DFT results

We ran DFT-r2SCAN on Pd (remark: doubtful) and found that its bulk resistivity at room temperature is 9.7 μΩ-cm. In the lab, Pd (Fm-3m) shows a resistivity of 10.8 μΩ cm (fcc, 273 K). We ran PET-OMAD-S (machine-learned potential) on tetragonal TiPbO3 (P4mm) ((001) biaxial strain, ε = +1%) and found that its E_strain is 1.053 meV atom⁻¹ and its average in-plane stress (σxx + σyy)/2 (tensile > 0) is 1.435 GPa. When rhombohedral B2AsSb (R3m) is calculated with DFT-PBEsol, the lowest q = 0 optical phonon frequency ν_opt (minus sign if imaginary) is 110.1 cm^-1, the mean phonon thermal conductivity κph at a temperature of 300 K is 284.3 W/m-K, the lattice thermal conductivity perpendicular to the c axis at 300 K is 330.6 W/m-K, the lattice contribution to the c-axis thermal conductivity at 300 K is 191.6 W/m-K and the directionally averaged lattice thermal conductivity at 300 K without isotope scattering is 354.2 W/m-K. We ran AM05 on trigonal NbVC (P3m1) (lattice parameters set to TaNbC values) and found that its mean density of states in a window of roughly ±0.2 eV centred on EF is 0.656 states/eV per atom. When cubic Pb3La (Pm-3m) is calculated with WC+SOC, the mean density of states in a window of roughly ±0.4 eV centred on EF is 0.555 states/eV per atom. When hexagonal SnSrGe (P-6m2) is calculated with DFT-PBE, the mean density of states in a window of roughly ±0.2 eV centred on EF is 0.449 states/eV per atom and the avg. Fermi velocity vF is 7.361 10⁵ m/s. When IrRhAl2 (P4/mmm) is calculated with DFT-PBE, the bulk modulus K is 213 GPa. We ran RPBE on ZnTe ((111) biaxial strain, ε = -0.5%) and found that its E_strain is 0.420 meV atom⁻¹ and its average in-plane stress (σxx + σyy)/2 (tensile > 0) is -0.427 GPa.